| crystal | space group | case | method | remark | result |
|---|---|---|---|---|---|
| tetragonal yttrium cobalt arsenide (Y2Co5As2) | P4/mmm | - | DFT (LDA) | - | ΔHf -0.41 eV atom⁻¹ |
| Ga4TeS3 | C2/m | P1 order with 50% unlike pairs | rev-vdW-DF2 | - | me* 0.20 m_0 |
| Ge2S3Te | P3m1 | on the lattice of Sn2S3Te | rev-vdW-DF2 | - | DOS near EF (about ±0.2 eV) 0.405 states/eV per atom |
| rhombohedral yttrium titanium nitride (Y5Ti3N8) | R-3m | -1.6% uniaxial strain along [1-100] | DFT (r2SCAN) | - | V/N 12.3 Å³ per atom |
| orthorhombic magnesium zinc cadmium silicide (Mg6Zn4CdSi) | Cmmm | - | DFT (r2SCAN) | - | mass per unit volume 4.191 g/cm^3; average nearest-neighbour interatomic distance 2.796 angstrom; unit-cell parameter a 4.502 angstrom; unit-cell edge length b 13.56 angstrom; c 7.109 angstrom; average distance from the Mg site to its 14 nearest neighbors 3.062 angstrom |
| tetragonal Hf-Ta-Ni compound Hf3TaNi4 | P4/mmm | - | MACE-MPA-0 (machine-learned potential) | - | B0 140 GPa |
| tetragonal La-Rh-Pt-Sn compound La2RhPt3Sn4 | P-4m2 | - | hybrid DFT (HSE06) | - | DOS near EF (about ±0.2 eV) 0.397 states/eV per atom |
| Y3TaO7 | Cmcm | -1% biaxial strain in the (010) plane | PET-OMat-S (machine-learned potential) | - | strain energy per atom 2.632 meV/atom; average in-plane stress (σxx + σyy)/2 (tensile > 0) -3.192 GPa |
| orthorhombic Cd-Cu compound Cd7Cu | Fmmm | - | hybrid DFT (HSE06) | doubtful: it relaxed to a cell whose proportions differ from the given one's by over 8% | V/N 21.1 Å³ per atom |
| epsilon-FeSi | P213 | +3% uniaxial strain along [110], other dimensions held | PET-MAD-S 1.6+D3(BJ) (machine-learned potential) | - | strain energy per atom 11.33 meV/atom; uniaxial stress (+ tensile, − compressive) 11.10 GPa |
| cubic niobium indium fluoride (NbInF3) | Pm-3m | - | MACE-MPA-0 (machine-learned potential) | - | νH 0.388 |
| orthorhombic strontium rhodium oxide (SrRhO3) | Imma | - | hybrid DFT (HSE06) | - | computed energy band gap 0.00 eV |